Computed values

compound, symmetry, functional, result
NbRh, "P4/mmm, no. 123", r2SCAN+D3(BJ), N(E) within ~0.2 eV of EF 0.770 states/eV per atom; mean magnitude of the group velocity on the Fermi surface 6.472 10⁵ m/s
molybdenum triiodide (MoI3), "Pmmn, no. 59", N12, largest on-site spin moment 1.784 μ_B